According to DFT (PBEsol), PbSc2O4 (space group Cmcm) has a D_calc of 6.71 g/cm^3. According to r2SCAN meta-GGA, AgFeS2 (space group I-42d) has a D_calc of 4.55 g/cm^3, an energy relative to the most stable decomposition products of -30 meV atom⁻¹ and a cohesive energy of 3.80 eV/atom. Experiment gives it a density of 4.53 g/cm³ (chalcopyrite). According to r2SCAN meta-GGA, BaMgSiO4 (space group P63) has a D_calc of 3.98 g/cm^3 and a cohesive energy of 5.98 eV/atom. According to PBE+U, KCr2F6 (space group Cm) has a D_calc of 3.18 g/cm^3.